According to DFT (PBEsol), Ag1 Br4 Cu2 [P-42m] (external pressure of 1 GPa) has an electronic density of states near the Fermi level (within about 0.2 eV) of 0.880 states/eV per atom. According to PET-OMat-S+D3(BJ) (machine-learned potential), Al1 Co1 Mn1 Ta1 [F-43m] (+2.4% equibiaxial strain in (110)) has an average volume per atom of 13.1 Å3/atom. According to r²SCAN+D3(BJ), C34H44 [P-1] (remark: doubtful: the cell isn't fully relaxed) has a calculated direct band gap of 1.615 eV. According to r2SCAN meta-GGA, In2 Te1 [Cm] (remark: doubtful) has an electronic density of states near the Fermi level (within about 0.2 eV) of 0.207 states/eV per atom.